{"compound": "pristine α-Al2O3(0001)", "system": "ligand transfer O* + COCl2 → O-COCl* + Cl*, which hands Cl to a top Al atom (originally bonded to 3 O), 1.37 nm^2 surface supercell", "method": "ωB97M-V//r2SCAN+rVV10", "remark": "not checked against measurements; the barrier may be largely the molecule's release from another site", "activation barrier relative to the adsorbed state [eV]": 0.92, "relative energy of the transition state, with the separated reactants as zero [eV]": -0.08, "transition-state energy relative to the final state, ETS − EFS [eV]": 2.37}